Compound	System	Theory	Remark	Harmonic frequency ω [1/cm]
amorphous SiO2 with 4.1 OH per nm²	band of the Hf-N stretch of N bonded to two C and Hf (mixed with the N-C stretch of CH3 bonded to N; one mode per cell) at the reacting site before the step (O)2Hf(NEtMe)2* + H2O → (O)2Hf(NEtMe)(OH)* + HNEtMe (earlier: Hf(NEtMe)4 binds at O-H and loses NEtMe as HNEtMe, then the grafted group loses NEtMe as HNEtMe to another O-H), 1.5 nm² cell	PBEsol	such values missed their lab check in r2SCAN+rVV10; one small patch, and a learned potential made the glass	527